SrLa2Ni4Ga2 (C2/m) by DFT (r2SCAN) => reflectance (450 nm) 52 %, reflectance (550 nm) 53 %, reflectance (633 nm) 54 %, reflectance (650 nm) 54 %
Ba4PtGa3 (Pmm2) by DFT (r2SCAN) => reflectance (450 nm) 43 %, reflectance (550 nm) 47 %, reflectance (633 nm) 48 %, reflectance (650 nm) 48 %
PrCuPb (P6_3/mmc) by DFT (r2SCAN) => reflectance (450 nm) 38 %, reflectance (550 nm) 44 %, reflectance (633 nm) 47 %, reflectance (650 nm) 49 %
YSc5Pd6 (Cmmm) by DFT (r2SCAN) => reflectance (450 nm) 26 %, reflectance (550 nm) 41 %, reflectance (633 nm) 60 %, reflectance (650 nm) 63 %
Ni5Cu2Ga (I4/mmm) by DFT (r2SCAN) => reflectance (450 nm) 61 %, reflectance (550 nm) 67 %, reflectance (633 nm) 68 %, reflectance (650 nm) 69 %
V2MoCo (P4/mmm) by DFT (r2SCAN) => reflectance (450 nm) 57 %, reflectance (550 nm) 65 %, reflectance (633 nm) 65 %, reflectance (650 nm) 65 %
Ca2CoAgN (P4/mmm) by DFT (r2SCAN) => reflectance (450 nm) 44 %, reflectance (550 nm) 43 %, reflectance (633 nm) 44 %, reflectance (650 nm) 44 %
NbMoFe4 (F-43m) by DFT (r2SCAN) => reflectance (450 nm) 61 %, reflectance (550 nm) 61 %, reflectance (633 nm) 60 %, reflectance (650 nm) 60 %